DFT results

monoclinic Ba4 Bi2 S1 (#12), neutral sulfur-site vacancy, supercell of 28 atoms by HSE06 (remark: doubtful: the moment doesn't fit the electron count, so bands are partly filled on this k-mesh) -> theoretical energy gap between occupied and unoccupied states 0.000 eV, total spin moment per cell 1 μ_B, largest atomic spin magnetic moment 0.014 μ_B
InGeTe (R-3m), Pb substituting for In, 1 in 8 by HSE06+D3(BJ) -> theoretical energy gap between occupied and unoccupied states 0.000 eV
tetragonal BZO (#140), oxygen-site carbon (6-fold site), 1/24 substitution by LDA -> theoretical energy gap between occupied and unoccupied states 0.351 eV
monoclinic Cd2 Hg2 S3 Te1 (#6) by PBEsol+D3(BJ) -> theoretical energy gap between occupied and unoccupied states 0.000 eV
cubic F6 Hf1 V1 (#225), vanadium-site chromium, 1/4 substitution by DD-PBE0 -> theoretical energy gap between occupied and unoccupied states 5.819 eV, total spin moment per cell 13 μ_B, largest atomic spin magnetic moment 3.736 μ_B
monoclinic ZnC₄H₂O₄ (#15), carbon-site phosphorus (next to 1 H), 1/16 substitution by DD-r2SCANH -> theoretical energy gap between occupied and unoccupied states 4.705 eV, total spin moment per cell 1 μ_B, largest atomic spin magnetic moment 0.175 μ_B
triclinic Pb3 Se2 Sn3 Te4 (#2), neutral antisite selenium on the tin sublattice (site 2 of 2), supercell of 36 atoms by PBEsol -> theoretical energy gap between occupied and unoccupied states 0.000 eV
orthorhombic Ge1 Hf1 Pt1 (#62), germanium-site silicon, 1/8 substitution by PBE0 -> theoretical energy gap between occupied and unoccupied states 0.000 eV